First-principles data

r2SCAN+U predicts that rutile-type CoF2 has an EFG tensor eigenvalue Vzz for Co of -9.84 ×10²¹ V/m², a ηQ(Co) of 0.05, an absolute value of the nuclear quadrupole coupling constant of cobalt of 100 MHz, a highest-frequency Co NQR line of 21.4 MHz, an EFG tensor eigenvalue Vzz for F of -7.06 ×10²¹ V/m² and a ηQ(F) of 0.51.

r2SCAN gives ordered Ta0.5Nb2.5Rh in P-4m2 an EFG tensor eigenvalue Vzz for Ta of 18.5 ×10²¹ V/m², a ηQ(Ta) of 0.00, an absolute value of the nuclear quadrupole coupling constant of tantalum of 1417 MHz, a highest-frequency Ta NQR line of 304 MHz, an EFG tensor eigenvalue Vzz for Rh of -0.80 ×10²¹ V/m² and a ηQ(Rh) of 0.18.